First-principles data

When an In atom (neighbours O at 2.09, 2.11, 2.12, 2.15 and 2.17 Å; nearest metal In at 3.13 Å; 4.98 Å from the defect) at an O vacancy (charge +1; the missing O was bonded to 1 In and 2 Zn; nearest metals Zn at 1.8 Å, In at 2.0 Å, Zn at 2.3 Å, In at 3.1 Å and In at 3.6 Å) in amorphous ternary oxide containing indium and zinc in a mole ratio of 5 to 1 is calculated with DFT (r2SCAN) (remark: not checked against measurements; a learned potential made the glass; it may ionize in a larger cell; this method's Ga and In couplings were 30 to 70% too small in two measured radicals; the isotropic part lacks core polarization; this form is never the stable one in HSE06), the isotropic ¹¹⁵In hyperfine coupling is 76.5 MHz, the principal ¹¹⁵In hyperfine value (smallest in size) is 73.8 MHz, the principal ¹¹⁵In hyperfine value (middle in size) is 74.3 MHz and the principal ¹¹⁵In hyperfine value (largest in size) is 81.4 MHz. We ran r²SCAN+rVV10 on the band of the skeletal bend at CH bonded to two C and Hf (mixed with the bend of CH bonded to two C and Hf; skeletal bend at HfH bonded to five C, N and O; the higher in wavenumber of 2 such; 2 modes per cell) at the reacting site after the step O-Hf(C5H5)(NMe2)2* → O-HfH(C5H5)(NMe2)* + MeN=CH2 (earlier: HfCp(NMe2)3 binds at O-H and loses NMe2 as HNMe2) on SiO2(101) (α-cristobalite, 4.9 single silanols/nm²) (supercell cross-section 1.6 nm²) (remark: the product may have lower forms) and found that its share of the named motion in the band is 49 %. When H at the (210)[001] Σ5 STGB of bcc Mo (solute in interstitial positions, 1.13 per nm² of boundary area) is calculated with DFT (r2SCAN), the shortest H-Mo distance is 1.99 Å, the Bader charge of the H solute is -0.51 e and the expansion normal to the boundary, relative to the clean one is 0.01 Å. We ran harmonic transition-state theory on rev-vdW-DF2 on the reaction AlHI* → AlI* + H* on Al/Ir-terminated IrAl(110) (remark: this method missed its lab check on barriers) and found that its log10 of the backward rate constant in s⁻¹ (300 °C, per site at unit coverages) is 10.9. When a Zn atom (bonded to 1 N at 1.93 Å and 3 O at 1.99 to 2.18 Å; bonded to the added N; 2.1 Å into the amorphous InGaZnO4 from the interface) at N on O's site with added H (charge 0; 0.6 Å into the amorphous InGaZnO4 from the interface) in a stack of amorphous SiO2 on an amorphous InGaZnO4 substrate (structural model 2) is calculated with r²SCAN ΔSCF on HSE06 geometries (remark: atoms' shifts narrowly missed their lab check; one small model of the interface), the core-level Zn 2p binding-energy shift (relative to the same atom without the defect) is 0.01 eV. When the decomposition of surface-bound CH2CO to surface-bound CHCO and hydrogen adatom on Co(0001) is calculated with r²SCAN+rVV10//rev-vdW-DF2 (remark: the same calculation in rev-vdW-DF2 missed its lab check), the activation barrier from the adsorbed reactant is 0.31 eV and the energy of the transition state relative to the gas-phase reactant is -1.15 eV. When the gas-phase dissociative ionization e⁻ + In(EtCp)Me2 → InMe2 + EtCp⁺ + 2 e⁻ is calculated with B2GP-PLYP-D3(BJ)//ωB97X-D3(BJ) (remark: not checked against measurements; a ground state's spin is unsure), the thermochemical threshold energy at 0 K is 10.48 eV. When the Zn_Ge defect in diamond-cubic germanium is calculated with DD-RSH-CAM, the distance from the Zn atom to its nearest neighbour, Ge (charge 0) is 2.38 Å, the displacement of the Zn atom from the lattice site (charge 0) is 0.03 Å, the distance from the Zn atom to its nearest neighbour, Ge (charge -1) is 2.38 Å, the displacement of the Zn atom from the lattice site (charge -1) is 0.04 Å, the distance from the Zn atom to its nearest neighbour, Ge (charge -2) is 2.38 Å and the displacement of the Zn atom from the lattice site (charge -2) is 0.05 Å. When a V_Si-Mg_Si pair in 4H-carborundum (4H polytype, charge +1, spin 3/2, on the quasi-cubic site of Si and the quasi-cubic site of Si, about C1 symmetry, nucleus: Mg with 4 C at 2.10 to 2.49 Å, part of the defect, 3.6 Å from the atom with the most spin) is calculated with DD-PBE0 on HSE06 geometries (remark: a state with opposed spins is lower; the ground state is unsure), the quadrupole coupling eQVzz/h of ²⁵Mg is -15.0 MHz and the net spin on the atom (in its Voronoi cell) is 0.049 electrons. We ran HSE06 on r²SCAN+rVV10 geometries on Hf in place of Al at the 180° domain wall on (10-10) in wurtzite AlN (the zigzag inversion boundary IDB*, at -2% biaxial strain across the polar axis, charge +1, one defect per 92 Å² of wall, wall moving held flat) (remark: not checked against measurements) and found that its barrier for the same area of wall without the defect is 3.769 eV. We ran transition-state theory on rev-vdW-DF2//r²SCAN+rVV10 on the reaction Mo(MeCp)(CO)2(NO) → Mo(MeCp)(CO)(NO)* + CO* (Mo(MeCp)(CO)2(NO) = dicarbonyl(methylcyclopentadienyl)(nitrosyl)molybdenum) on clean (110) surface of tungsten (in-plane cell area 1.13 nm², pressure of the gas 10 Pa) (remark: this method missed its lab check on sticking probabilities; the adsorbed molecule has a nearly broken bond; with estimated vibrations) and found that its log10 of the rate constant of the reaction from the adsorbed state in s⁻¹ (250 °C) is 8.0. We ran DFT (r2SCAN) on a Zn atom (bonded to 4 O; 2.51 Å from the defect) at interstitial H (charge -1; as a hydroxyl; nearest metals Zn at 2.4 Å, Ga at 2.5 Å, Zn at 2.5 Å, Zn at 2.5 Å and Ga at 3.0 Å) in amorphous Ga-Zn oxide (Ga:Zn = 1:2) (remark: not checked against measurements; a learned potential made the glass; metals trap two of the electrons, and in HSE06 such forms are almost never as stable as charge +1; without the cell's charged background, about 0.2 eV higher per unit of positive charge; with the core hole its sign may differ) and found that its initial-state Zn 1s binding-energy shift (relative to its element's mean in the defect-free film) is 0.05 eV and its initial-state Zn 1s binding-energy shift (relative to the same atom without the defect) is -0.16 eV.